{"formula": "HfO₂ (amorphous, 6.7 surface OH per nm²)", "case": "C atom (bonded to 3 H and N; one of 4 alike) of intact adsorbed SiMe2(NMe2)2, surface coverage 0.84 nm⁻²", "xc": "r2SCAN ΔSCF on r2SCAN+rVV10 geometries", "remark": "its lab check passed, but had no case like this; one small patch, and a learned potential made the glass", "C 1s core-electron binding energy (CEBE) from the adsorbate-free substrate's vacuum level on a scale anchored to one measured line [eV]": 289.93}
{"formula": "the aqueous cleavage of the Si-N bond of Si(NH2)F2-NHSiH3 (a cluster model of silicon nitride) by OH⁻", "case": "3 further explicit waters, etchant at 1 mol/L, associative path", "xc": "ωB97M-V/C-PCM//B3LYP-D4", "remark": "this method missed its lab check; ωB97M-V's Si-N barriers are far below those from measured etch rates", "largest free energy barrier at 25 °C measured from the reactants or any preceding minimum [kJ/mol]": 53.1, "log10 k (Eyring, per bond, k in s⁻¹, 25 °C, 1 M etchant)": 3.5}
{"formula": "gaseous RhH3", "case": "name: rhodium trihydride", "xc": "ωB97M-V//ωB97X-D3(BJ)", "energy change of the cation on relaxation from the neutral geometry (with rearrangement) [eV]": -1.08, "energy change of the anion on relaxation from the neutral geometry [eV]": -0.36}
{"formula": "bare Ru(0001)", "case": "reaction MoO2Cl2 → MoO2Cl2* (between the inhibitors) at a full inhibitor layer of butanethiol (bound by BuSH → C4H9S* + ½ H2; 5.7 per nm²), less one molecule per cell,, 1.57 nm² cell, gas at 10 Pa", "xc": "transition-state theory on rev-vdW-DF2//r2SCAN+rVV10", "remark": "not checked against measurements; from a constrained structure, not a true saddle; the adsorbed precursor is ionized, so this holds only at about one per cell; the top may be a constrained point on the way into the layer; with estimated vibrations", "Arrhenius E_a of the reaction from the adsorbed state at 400 °C [eV]": 0.54, "common logarithm of the forward reaction rate coefficient (per second, from the adsorbed state) at 400 °C": 8.1}